When ordered Mg0.5Zn0.5O in #156 (P3m1 ordering, 50% unlike pairs) is calculated with GGA-PBE, the lattice constant a is 3.297 Å, the lattice constant c is 15.60 Å, the density is 4.127 g/cm³ and the mean distance to the nearest neighbour is 1.994 Å. When Ge2Si5 in Cm (at 1 GPa) is calculated with MACE-MPA-0 (machine-learned potential), the volume is 20.9 Å³ per atom. When β-Ge3N4 in #176 (uniaxial [0001] strain of +2.4%, laterally clamped) is calculated with GGA-PBE, the mean electron effective mass is 0.22 electron masses. We ran PBE+D3(BJ) on ordered MoS1.5Se0.5 in #6 and found that its calculated smallest direct gap is 1.451 eV. We ran PBE+U on Fe2Al2As2O9 in #55 and found that its lattice constant a is 7.996 Å, its lattice constant b is 8.258 Å and its lattice constant c is 5.815 Å. When DyPtBi in #216 (+3.6% biaxial strain parallel to (001)) is calculated with MACE-MPA-0 (machine-learned potential), the energy relative to the unstrained cell is 29.97 meV/atom and the mean in-plane stress, positive in tension is 4.875 GPa. We ran GGA-PBE on Zn4S3O in #156 (+1% biaxial strain parallel to (0001)) and found that its calculated smallest direct gap is 0.938 eV. We ran GGA-PBE on PdAs2O6 in P-31m and found that its density of states within about 0.2 eV of the Fermi level is 0.434 states/eV per atom.